Calculated properties

DFT (r2SCAN) gives SrIrGe<sub>2</sub>Si (I4mm) a formation energy from the elements of -0.58 eV/atom. r²SCAN+rVV10 predicts that CaZrBi<sub>2</sub> (R-3m) has a formation energy from the elements of -0.74 eV/atom. r²SCAN+U predicts that LuCr4Cm3O12 (Pm) has a formation energy from the elements of -3.09 eV/atom. DFT (r2SCAN) gives Mg<sub>2</sub>TiRh<sub>4</sub>In (P4/mmm) a formation energy from the elements of -0.73 eV/atom. r²SCAN+U+rVV10 gives RbMnVI<sub>6</sub> (C2) a formation energy from the elements of -0.88 eV/atom. DFT (r2SCAN) gives Y<sub>3</sub>NiAl<sub>5</sub> (P-62m) a formation energy from the elements of -0.60 eV/atom. r²SCAN+rVV10 gives C<sub>10</sub>H<sub>18</sub>Cl<sub>2</sub>O<sub>2</sub> (P2<sub>1</sub>) a formation energy from the elements of -0.31 eV/atom. r²SCAN+U predicts that Sr<sub>2</sub>LaCoMnO<sub>7</sub> (Cm) has a formation energy from the elements of -2.63 eV/atom. DFT (r2SCAN) gives BaNi<sub>2</sub>Ge (R-3m) a formation energy from the elements of -0.38 eV/atom. DFT (r2SCAN) predicts that NbFe<sub>4</sub>P<sub>2</sub> (P4<sub>2</sub>/mnm) has a formation energy from the elements of -0.41 eV/atom. DFT (r2SCAN) gives Hf<sub>5</sub>CoSn<sub>3</sub> (P6<sub>3</sub>/mcm) a formation energy from the elements of -0.41 eV/atom. DFT (r2SCAN) gives BaSr<sub>2</sub>Cd<sub>4</sub> (Immm) a formation energy from the elements of -0.34 eV/atom.